Simulation summary

Formula; Symmetry; System; Functional; Remark; Result
HfZrO4; Pc; F on O's site next to La on Hf's site, polar orthorhombic phase, Hf and Zr in alternate (001) planes, charge +1, spin 1/2, on the O site with 1 Hf and 2 Zr at a mean 2.11 Å, about C1 symmetry, nucleus: Zr with 7 O at 2.02 to 2.29 Å, 4.02 Å from the atom with the most spin; hybrid DFT (HSE06); "a lower, rearranged state exists; the isotropic part is numerically unsure by about 3 MHz; the isotropic part lacks core polarization"; ⁹¹Zr Fermi contact term A_iso -14.9 MHz
clean alpha-Al2O3 (1-102); -; ordered monolayer of the alcohol C18H38O (R-OH → RO* + H*, R = octadecyl, H* on a surface anion), coverage 4.11 molecules nm⁻², 1 per surface cell; rev-vdW-DF2; this kind of calculation missed its lab check; monolayer thickness (top atom of the uncoated surface to top atom of the molecules, excluding H) 17.4 Å
RuAl; Pm-3m; In migration by the vacancy mechanism, on Ru's site, paired with a vacancy of Ru; RPBE on r²SCAN geometries; "not checked against measurements; an upper bound; activation energies built on it missed their lab check"; "E_m (3D) 2.25 eV; peak energy of the highest impurity–vacancy exchange step, measured from the most strongly bound impurity–vacancy pair 1.77 eV"
zirconium disilicide (ZrSi2); #63; oxygen atoms inserted at random interstitial positions, 5.9 defects per 100 lattice sites; r²SCAN on PBEsol geometries; -; density of states at the Fermi level 0.23 states/(eV atom)
pristine (101) facet of anatase TiO2; -; intact adsorbed BuSH, areal coverage of 0.86 per square nanometer; r²SCAN on r²SCAN+rVV10 geometries; -; ΔE_vac (adsorbate-covered minus adsorbate-free surface) -0.68 eV
indium gallium oxide (amorphous, 1 In per 5 Ga); -; Ga atom (bonded to 4 O at 1.78 to 1.88 Å), defect-free quenched configuration #6; DFT (r2SCAN); "such values missed their lab check; a learned potential made the glass"; "gallium-71 quadrupolar coupling C_Q -16.0 MHz; electric-field-gradient (EFG) asymmetry η 0.46"
non-crystalline In–Ga–Zn oxide with [In]:[Ga]:[Zn] = 2:1:1; -; "Ga atom (neighbours O at 1.82, 1.88, 1.91 and 1.94 Å; nearest metal Zn at 2.89 Å; 2.55 Å from the defect) at interstitial H (charge +1; as a hydroxyl; nearest metals In at 2.5 Å, In at 2.5 Å, Ga at 2.5 Å, Ga at 2.5 Å and In at 2.9 Å)"; LAK ΔSCF on r²SCAN geometries; "not checked against measurements; a learned potential made the glass; without the cell's charged background, about 0.2 eV higher per unit of positive charge"; XPS chemical shift ΔE_b of the Ga 2p level relative to its mean in the defect-free film 0.84 eV
hydroxylated m-ZrO2(-111) with 4.5 bridging OH/nm²; -; band of the O-H stretch of hydrogen-bonded OH bonded to two Zr (one mode per cell) at the reacting site before the step O-HfCl3* + H2O → O-HfCl2(OH)* + HCl (earlier: HfCl4 binds at O-H and loses Cl as HCl), cell area 1.3 nm²; r²SCAN+rVV10; -; "average length of the stretching bonds 0.969 Å; Cartesian IFC between the bonded atoms in the bond direction 45.0 eV/Å²; H···Cl hydrogen-bond length 2.19 Å"
bare C54-phase TiSi2(001); -; O atom (bonded to 2 Si and Ti of the surface) of reacted SO2 (split into 2 × O (on Si and Ti) and S (on Si and Ti)), areal coverage of 0.64 per square nanometer; r²SCAN ΔSCF on r²SCAN+rVV10 geometries; "not checked against measurements; the thin slab distorts; the surface is metastable, as it has a lower form; other products may be lower"; "O 1s BE shift (after adding the work function of the surface without adsorbates, reference: O attached to S in SO2 vapor) -4.77 eV; O 1s BE shift, initial-state part (adsorbate-free surface WF added, reference: O bonded to S in gas-phase SO2) -0.88 eV; electronic relaxation part of the work-function-corrected oxygen 1s XPS shift vs. O attached to S in SO2 vapour (Φ of the adsorbate-free surface added) -3.89 eV"
subsurface C migration toward the (111) surface of Mo; -; carbon at 1.9 atoms per nm², moving from its lowest energy minimum at depths of 2.15 to 4.3 Å to its lowest at depths up to 2.15 Å; BEEF-vdW on rescaled rev-vdW-DF2 geometries; the same calculation in rev-vdW-DF2 missed its lab check; overall activation energy (no ZPE) 1.59 eV
bilayer of a-Al2O3 on top of a-In3GaZn2O8; -; "O atom (bonded to 2 Al at 1.73 to 1.74 Å with an angle of 138°; 4.9 Å from the defect's centre; 1.8 Å into the amorphous Al2O3 from the interface) at an O vacancy (charge +2; 2.8 Å into the amorphous In3GaZn2O8 from the interface) in a stack"; HSE06 ΔSCF; "atoms' shifts narrowly missed their lab check; one small model of the interface; includes a wider rearrangement of the stack; atoms move off their sites"; ΔBE(O 1s) vs. the interior mean of defect-free amorphous Al2O3 -0.44 eV
indium gallium oxide (amorphous, 1 In per 2 Ga); -; O atom (neighbours Ga at 1.83 Å (which has 4 O), Ga at 1.89 Å (4 O), In at 2.16 Å (4 O)), defect-free, melt-quenched sample 4, broadened by 1 eV, energy scale aligned to the experimental peak of ZnO; r²SCAN with a full core hole; "not checked against measurements; a learned potential made the glass"; "oxygen K-edge photoabsorption cross section at peak 1 of 3 1.23 Mb; X-ray absorption cross-section σ at the 2nd of 3 O K-edge peaks 1.17 Mb; σ_abs at the 3rd of 3 O K-edge peaks 0.41 Mb"